Calculated properties

## MgTeMoO6, Ta substituting for Mo in a sheet, 1 in 4
HSE results
calculated width of the largest electronic gap close to EF: 2.582 eV
calculated occupied-unoccupied gap: 1.023 eV
total magnetization of the cell: 1 Bohr magnetons
largest on-site spin moment: 0.220 Bohr magnetons

## cubic NiBa2SbO6 in Fm-3m, cubic
r²SCAN results
bulk modulus K: 153 GPa

## cubic ZrRb2Br6 in Fm-3m, cubic
HSE results
atomic volume: 36.1 Å³/atom

## orthorhombic Ti2Hf3C2N3 in Imm2, orthorhombic
GGA-PBEsol results
DOS near EF (about ±0.4 eV): 0.299 states/eV per atom

## monoclinic TiHfGe2O8 in Cm, monoclinic, neutral Ti-on-Ge antisite (TiGe) (site 2 of 2), 36-atom supercell, referenced to the pure elements
SevenNet-l3i5 (machine-learned potential) results
ΔEf: -4.57 eV

## Cd5HgS2Se4 in P1
PET-OMAD-S (machine-learned potential) results
E_f: -0.52 eV per atom

## monoclinic ScSbSeTe2 in C2/m, monoclinic, ultrathin sheet, 1-layer
HSE06+D3 results
ionization potential: 5.64 eV

## monoclinic RhRu5 in Cm, monoclinic, (010) surface, 4.0 Å thick
r²SCAN results
workfunction: 4.45 eV